According to r²SCAN, a lead dopant on an indium site (PbIn) in La₂Ir₄InGa₃ (#115) (1 in 4) has a substitution energy E_sub of 0.8 eV.
At the rev-vdW-DF2 level, a phosphorus dopant on an oxygen site (PO) (3-fold site) in Zn₂WO₄ (#15) (1 in 16) (remark: doubtful: it includes the strain energy of another functional's geometry) shows a substitution energy E_sub of 5.3 eV.
At the HSE level, Se substituting for P (site 1 of 2) in In6P2As3Sb (C2) (1 in 6) (remark: doubtful: it includes the strain energy of another functional's geometry) shows a substitution energy E_sub of 0.0 eV.
At the PET-OMAD-S (machine-learned potential) level, an arsenic dopant on a germanium site (AsGe) (site 4 of 8) in Sn₃Ge₈Si (#156) (1 in 24) shows a substitution energy E_sub of 0.0 eV.
According to r²SCAN+SOC, a rhenium dopant on an aluminum site (ReAl) (site 3 of 3) in WAl₅ (#182) (1 in 30) (remark: doubtful: it includes the strain energy of another functional's geometry) has a substitution energy E_sub of 0.7 eV.
At the PET-OMAD-S (machine-learned potential) level, Sb substituting for Ta in TaPd2 (Immm) (1 in 9) shows a substitution energy E_sub of 0.7 eV.
At the TM level, a vanadium dopant on a molybdenum site (next to 3 S and 3 Se) in WMo₂S₃Se₃ (#156) (1 in 8) (remark: doubtful: it includes the strain energy of another functional's geometry) shows a substitution energy E_sub of 0.1 eV.
At the r²SCAN level, an indium dopant on a mercury site (InHg) in K₂HgSnSe₄ (#121) (1 in 4) shows a substitution energy E_sub of -0.2 eV.